Simulation summary

Crystal; Method; G0W0 quasiparticle lifetime of electrons 2 eV above the Fermi level [fs]; G0W0 electron inelastic mean free path at 2 eV [nm]; G0W0 electron inelastic mean free path at 5 eV [nm]; Quasihole lifetime at 2 eV from one-shot GW [fs]; Inelastic mean free path (IMFP) of 2 eV holes from G₀W₀ [nm]
moncheite (PtTe2); G0W0@r2SCAN; 5.1; 3.26; 2.3; 10.4; 7.0